Computed values

formula	space group	system	functional	remark	result
MoNbS2Se2	P3m1	V_S^{0} center (next to 3 Mo), 24-atom cell	r2SCAN+D3(BJ)-ATM	-	density of states within about 0.4 eV of the Fermi level 0.423 states/eV per atom
GaAlN2	P3m1	neutral Ga interstitial, 32-atom cell	DFT-PBEsol	-	largest shift of a host atom 0.789 Å
ordered TiTe0.25S0.75	P-6m2	-	DFT-PBEsol	-	density of states within about 0.4 eV of the Fermi level 0.634 states/eV per atom
TaW3Ag	Cm	-	PET-OMAD-S (machine-learned potential)	-	energy of formation 0.29 eV per atom
ordered Hg0.5Zn0.5Te	P-4m2	-	DFT-PBE	-	lattice constant a 4.524 Å; lattice constant c 6.456 Å
ordered Cd0.5Zn0.5Cl2	C2/m	-	HSE06@PBE	-	calculated smallest direct gap 5.168 eV
ordered Cs0.5K0.5Br(11-20) surface	R-3m	7.4 Å film	DFT-PBE	-	mean distance to the nearest neighbour 3.380 Å; distance between the film's outermost nuclei 5.176 Å; shortest distance between two atoms 3.294 Å
Fe7Pd	Im-3m	-	WC	-	density of states within about 0.4 eV of the Fermi level 0.902 states/eV per atom; spin polarisation near the Fermi level -25.15 %; largest spin moment on one atom 2.619 μB
Sc3CoC4(100) surface	Immm	8.5 Å film	PW91	doubtful: it includes the strain energy of another functional's geometry	surface energy 2.40 J/m²
VPtNi	C2/c	(001) surface, 10.7 Å film	AM05	doubtful: it includes the strain energy of another functional's geometry	surface energy 2.33 J/m²
HfTiN2	P4/mmm	neutral H interstitial, 32-atom cell, from the pure elements	DFT-PBEsol	doubtful: it includes the strain energy of another functional's geometry	defect formation energy 1.58 eV
LaEuV2O8	I-4m2	-	MS2	-	net moment 0.50 μB per atom
Ga2AlP2As	P3m1	C_As center, 1 in 4	PBEsol+D3	doubtful: it includes the strain energy of another functional's geometry	substitution energy 2.31 eV
ordered AlAs0.25P0.75	P-43m	-	DFT-PBEsol	-	density 2.722 g/cm³; mean distance to the nearest neighbour 2.384 Å; lattice constant a 5.520 Å; mean distance from As to its 4 nearest neighbours 2.430 Å; mean distance from P to its 4 nearest neighbours 2.377 Å
NbW4(110) surface	I4/mmm	9.0 Å film	DFT-r2SCAN	-	mean distance to the nearest neighbour 2.681 Å; distance between the film's outermost nuclei 6.875 Å; shortest distance between two atoms 2.656 Å
Ta5NbN6	P-62m	-	DFT-PBEsol	-	volume 11.2 Å³ per atom